First-principles data

PBEsol predicts that FeIr3 (Pm-3m) (uniaxial strain ε = +2.25% along [110]) has a ρ of 19.39 g/cm³, a mean nearest-neighbor separation of 2.663 angstrom, a minimum first-shell distance around Ir of 2.663 angstrom, a first-shell Ir bond distance (max.) of 2.725 angstrom and an average Poisson strain of -0.516 %. In experiments on unstrained FeIr3 (chengdeite, Pm-3m), the density is 19.3 g/cm³ (X-ray density).
r²SCAN predicts that PtAgCuAl (Pmmm) (-0.8% biaxial strain in the (001) plane) has an atomic volume of 14.3 Å3/atom.